Simulation summary

ωB97X-D3(BJ) run on gaseous NiMe2(cod), name: (1,5-cyclooctadiene)dimethylnickel finished: zero-point energy = 7.014 eV
DD-PBE0 on HSE06 geometries run on wurtzite ZnO in P63mc, Ag on Zn's site next to Sn on Zn's site, charge +2, spin 1/2, about C1 symmetry, nucleus: Zn with 4 O at 1.96 to 1.98 Å, 3.47 Å from the atom with the most spin (remark: the sign means little, as η is near 1) finished: quadrupole coupling eQVzz/h of ⁶⁷Zn = 2.06 MHz
rev-vdW-DF2//r2SCAN+rVV10 run on (101)-oriented alpha-cristobalite SiO2 with a silanol number of 4.9 OH/nm2 (all single silanols), reaction Mg-O-H* + TiCl4 → Mg-O-TiCl3* + HCl (next cycle's ligand exchange; following O-H* + MgCp2 → O-Mg(C5H5)* + CpH and then O-Mg(C5H5)* + H2O → O-Mg(OH)* + CpH; the grafted Mg is bonded to two O and one OH of the surface), 1.63 nm² cell (remark: r2SCAN+rVV10 missed its lab check on barriers; other bonds change too; the reference surface relaxed to a lower form; the starting fragment isn't quite the equation's) finished: activation barrier (from the adsorbed state) = 0.66 eV, overall barrier (largest rise from any state to a later one, desorption included) = 0.75 eV
harmonic transition-state theory on optB88-vdW//rev-vdW-DF2 run on H2O2(ads) → 2 OH(ads) on Mo(110) with 8.9 preadsorbed Cl atoms per nm², 1.12 nm² cell (remark: the same calculation in rev-vdW-DF2 missed its lab check on clean surfaces' barriers; an adsorbed state may be short-lived; only a state on top of the layer, and a chemisorbed one may have been missed; the barrier may be too high, as the path starts above the reactants' lowest state; the layer rearranges into a higher form than its reference, and a lower one may exist; the saddle is mainly another motion than the bond's breaking) finished: log10 of the forward rate constant in s⁻¹ (200 °C) = 0.8, log10 of the forward rate constant in s⁻¹ (300 °C) = 2.6, log10 of the forward rate constant in s⁻¹ (400 °C) = 3.8
PBEsol ΔSCF on r2SCAN+rVV10 geometries run on SnO2(110) (rutile), hydroxylated, with 4.7 terminal OH/nm² and 4.7 bridging OH/nm², surface Sn atom (bonded to 5 O, and to N of the adsorbate; 1.9 Å below the adsorbate-free surface's top heavy atom) beside the adsorbed product of the step OH* + N2H4 → NHNH2* + H2O, coverage 0.78 per nm² (remark: its lab check passed, but had no case like this; the product may have lower forms) finished: core-level Sn 3d5/2 binding-energy shift (relative to the substrate's own line) = -0.03 eV
LAK on r2SCAN geometries run on amorphous In-Ga-O with In:Ga = 1:5, Ga atom (bonded to 4 O; 2.64 Å from the defect) at interstitial H (charge -1; as a hydroxyl; nearest metals Ga at 2.5 Å, Ga at 2.5 Å, Ga at 2.6 Å, Ga at 2.6 Å and Ga at 3.0 Å) (remark: such values missed their lab check; a learned potential made the glass; metals trap two of the electrons, and in HSE06 such forms are almost never as stable as charge +1) finished: quadrupole coupling C_Q of ⁷¹Ga = -13.7 MHz
rev-vdW-DF2 run on the reaction C2* → 2 C* on Mo/Si-terminated tetragonal MoSi2(110) (remark: this method missed its lab check; a much lower path may exist) finished: activation barrier from the adsorbed reactant = 2.20 eV
rev-vdW-DF2 run on the reaction Ir(cyclo[C(CH2CH2)CHCHCHCH])(cod)* → Ir(cod)* + cyclo[C(CH2CH2)CHCHCHCH]* on Ir(100), cod: 1,5-cyclooctadiene (remark: this method puts whole depositions too far uphill; an adsorbate's ring lies on the surface, and has nearly left its metal) finished: reaction energy (each species adsorbed separately) = -1.09 eV
transition-state theory on RPBE with r2SCAN+rVV10's prefactor run on single Al adatom at a B-type step on Al(111) with Ag in every other edge site (remark: the same calculation in r2SCAN+rVV10 missed its lab check on barriers; the adatom is metastable, as it's lower once it enters or rearranges the surface; the added element's arrangement is assumed; the prefactor is assumed, and may be tenfold off) finished: rate per path of descending the step by exchange (25 °C) = 2.3e+10 s⁻¹, rate per path of descending the step by exchange (100 °C) = 5.7e+10 s⁻¹
HISS run on 4H-carborundum in P63mc, vanadium incorporated on the Si sublattice complexed with a C vacancy, on the hexagonal site of C and the hexagonal site of Si, net spin 2 μB at charge +1 and 1 μB at charge 0 (remark: the spin is unsure; such values missed their lab check) finished: vertical emission energy if radiative (electron capture at charge +1) = 1.26 eV, vertical photoionization energy (electron release from charge 0) = 2.40 eV, vertical emission energy if radiative (hole capture at charge 0) = 1.29 eV, vertical photoionization energy (hole release from charge +1) = 2.42 eV
rev-vdW-DF2 with spin-orbit coupling run on 4L GaS (AbbA BccB CbbC AccA stacking), sites lettered from the bottom, anions in capitals (remark: not checked against measurements) finished: share of the conduction band minimum on layer 1 from the bottom = 20 %, share of the conduction band minimum on layer 2 from the bottom = 30 %, share of the conduction band minimum on layer 3 from the bottom = 30 %, share of the conduction band minimum on layer 4 from the bottom = 20 %
rev-vdW-DF2 run on dissociation of adsorbed CH3CH2CH2CH2 into adsorbed CH3CH2CH2CH and H on the Al/Ru-terminated RuAl(110) surface (remark: this method missed its lab check) finished: activation barrier from the adsorbed reactant = 0.21 eV
r2SCAN with semicore states run on amorphous In-Ga-Zn oxide (In:Ga:Zn = 2:1:3), O atom (bonded to 2 Ga and 1 Zn at 1.83 to 2.14 Å), defect-free, quenched sample 3 (remark: such values missed their lab check; a learned potential made the glass) finished: quadrupole coupling C_Q of ¹⁷O = 3.32 MHz
HSE06 on r2SCAN+rVV10 geometries run on HfO2 in the tetragonal P42/nmc structure with Sr replacing 6.25% of the cations, charge-balanced by vacancies on 3.12% of the O sites, clamped to the polar phase's (111) plane at +2% biaxial strain, in its own lowest orientation, one quasi-random Hf30Sr2O62 cell (remark: the same calculation in r2SCAN+rVV10 missed its lab check; the polar phase is strongly distorted; the tetragonal cell is distorted, and is tetragonal only on average) finished: energy relative to the polar Pca21 film = -16.5 meV per formula unit
B3LYP-D4/C-PCM run on NH3-facilitated water attack on cluster-modeled SiGe (SiH(OH)2-GeH3) with Si-Ge bond rupture in an aqueous medium, 3 further explicit waters, etchant at 1 mol/L, associative path (remark: this method missed its lab check; ωB97M-V's barriers for Ge and SiGe are far above those from measured etch rates) finished: Gibbs energy rise at 25 °C (between the two points that set ωB97M-V's barrier) = 56.5 kJ/mol
transition-state theory on RPBE with r2SCAN+rVV10's prefactor run on a single Nb adatom at an A step (with a square microfacet) of Ag(111) (remark: the same calculation in r2SCAN+rVV10 missed its lab check on barriers; the adatom is metastable, as it's lower once it enters or rearranges the surface) finished: rate per path of descending the step by a hop (25 °C) = 30 s⁻¹, rate per path of descending the step by a hop (100 °C) = 4400 s⁻¹, rate per path of descending the step by a hop (250 °C) = 1.3e+06 s⁻¹, rate per path of descending the step by a hop (400 °C) = 3e+07 s⁻¹
LAK on r2SCAN geometries run on amorphous In-Zn-O with In:Zn = 2:1, O atom (bonded to 2 In and 2 Zn at 1.93 to 2.32 Å), defect-free, quenched sample 7 (remark: such values missed their lab check; a learned potential made the glass) finished: quadrupole coupling C_Q of ¹⁷O = -3.20 MHz
r2SCAN+rVV10 run on clean Si(001)-2×1, gain peak (mostly the Sn-H stretch of SnH3 bonded to Ge) in the infrared difference spectrum (after less before, reacting groups only, field normal to the surface, 20 cm-1 line width) of the step SnH4(g) → SnH3* + H* (at neighbouring atoms of two dimers in one row (bare Ge and bare Ge)), 2.4 nm² cell (remark: the product may have lower forms) finished: harmonic wavenumber = 1921 cm-1
HSE06-D3(BJ)//r2SCAN+rVV10 run on pristine (001) facet of monoclinic-phase ZrO2, etch step *Zr + *OH + HCl(g) → *Zr-Cl + H2O(g) (HCl turning OH into H2O; once the site has reacted with 1 HCl), 1.07 nm² cell (remark: not checked against measurements; the reference surface relaxed to a lower form; the surface is metastable, as it has a lower form) finished: adsorption energy before reaction (negative if bound) = -0.61 eV, reaction energy (from the separated reactants to the separated products) = -0.25 eV, reaction energy (from the separated reactants to the adsorbed products, before desorption) = -0.31 eV
TASK on r2SCAN geometries run on GaAs (F-43m) with Al on 3.12% of the Ga sites (6.9×10²⁰ cm⁻³), periodic array of neutral dopants, at the undoped r2SCAN lattice, no spin-orbit coupling (remark: not checked against measurements) finished: number of free carriers per dopant in the host's bands = 0.00
PBEsol on HSE06 geometries run on monoclinic hafnium(IV) oxide in P21/c, Sn_Hf-Sn_Hf complex, charge +1, spin 1/2, about C1 symmetry, nucleus: Hf with 7 O at 2.03 to 2.21 Å, 2.18 Å from the atom with the most spin finished: net spin on the atom (in its Voronoi cell) = -0.008 electrons
r2SCAN on r2SCAN+rVV10 geometries run on β-Si3N4 (0001) facet functionalized with OH at 6.0/nm² and NH at 6.0/nm², reacted Zr(NEtMe)4 (turned into C12H33N4Zr (with H from the slab, on O)), coverage 0.67 per nm² (remark: the surface is metastable, as it has a lower form; other products may be lower) finished: shift of the vacuum level by the adsorbate (relative to the adsorbate-free surface) = -0.73 eV
optB88-vdW//rev-vdW-DF2 run on Ni(CH2CHCH2)Cp adsorbed on Ni-terminated δ-Ni2Si(100) (axes b < a < c) precovered with 1.9 CH2CHCH2 per nm², 1.05 nm² cell (remark: the same calculation in rev-vdW-DF2 missed its lab check on clean surfaces) finished: formation energy (against Ni(CH2CHCH2)Cp(g)) = -1.96 eV
PBEsol at r2SCAN's lattice run on wurtzite GaN in P63mc, Ge on Ga's site next to Mg on Ga's site, charge 0, C1 symmetry finished: mean distance from Mg to 4 N neighbours (for the defect's Mg) = 2.044 Å
RPBE ΔSCF on r2SCAN+rVV10 geometries run on bare Ta(110) surface, Cl atom (bonded to 3 Ta of the surface) of reacted TaCl5 (split into Cl3Ta (on Ta) and 2 × Cl (on Ta)), coverage 0.81 per nm² (remark: its lab check passed, but had no case like this; other products may be lower) finished: core-level Cl 2p3/2 binding energy (from the Fermi level, calibrated to one measured line) = 199.71 eV
ωB97M-V//r2SCAN+rVV10 run on atomic N adsorbed on hydroxylated α-Al2O3(1-102), with 4.1 terminal OH and 4.1 bridging OH per nm², coverage 0.82 per nm², reacted: NH (with H from the surface, on Al and O) (remark: not checked against measurements; other products may be lower) finished: reactive adsorption energy from the gas (negative if exothermic) = -2.35 eV
r2SCAN+rVV10 with HSE06 band edges + a polaron self-interaction correction run on cristobalite-like germanium(IV) selenide in I-42d, Te_Se center (remark: may be too deep) finished: transition level above valence band (+1/0) = 0.23 eV, transition level below conduction band (+1/0) = 2.14 eV
transition-state theory on HSE06-D3(BJ)//r2SCAN+rVV10 run on otherwise uncovered germanium (001) surface with 2×1 periodicity, reaction CH3* + H* → CH4(g) (recombinative desorption) at facing atoms of two dimer rows (Ge-CH3 and Ge-H), 2.56 nm² cell (remark: r2SCAN+rVV10 missed its lab check on barriers) finished: log10 of the rate constant of crossing the barrier in s⁻¹ (300 °C) = -4.9, log10 of the rate constant of crossing the barrier in s⁻¹ (400 °C) = -2.2, log10 of the rate constant of crossing the barrier in s⁻¹ (500 °C) = -0.2
PBEsol ΔSCF on r2SCAN+rVV10 geometries run on bare hexagonal La2O3(0001), C atom (in C4F3; bonded to F and C, and to O of the surface; C-F 1.33 Å, C-C 1.46 Å, C-surface O 1.21 Å) of reacted hexafluorobutadiene (split into 3 × F (on La) and C4F3 (on La and O)), coverage 0.83 per nm² (remark: its lab check passed, but had no case like this; other products may be lower; a little less sure, as it converged slowly) finished: core-level C 1s binding energy (from the vacuum level of the adsorbate-free surface, calibrated to one measured line) = 294.03 eV
ωB97M-V//ωB97X-D3(BJ) run on gaseous BCl(iPr-amd), name: chloro(N,N'-diisopropylacetamidinato)boron (remark: not checked against measurements) finished: adiabatic ionization energy = 5.16 eV
LAK on r2SCAN geometries run on amorphous Ga-Zn-O with Ga:Zn = 1:1, O atom (bonded to 2 Ga and 1 Zn; 3.20 Å from the defect) at an O vacancy holding one H (charge +1; as H on metal; the missing O was bonded to 2 Ga and 1 Zn; nearest metals Ga at 1.6 Å, Ga at 2.0 Å, Zn at 2.5 Å, Zn at 3.1 Å and Zn at 3.3 Å) (remark: such values missed their lab check; a learned potential made the glass) finished: quadrupole coupling C_Q of ¹⁷O = -2.93 MHz
HSE06 on r2SCAN+rVV10 geometries run on CuInP2S6-type monolayer of AgBiP2Se6 in its polar form, the polar form is taken with its dipole pointing up, in an applied vertical field D/ε0, positive upward, atoms held fixed (remark: not checked against measurements) finished: out-of-plane electronic polarizability per area over ε0 (slope of the potential step against the field) = 5.55 Å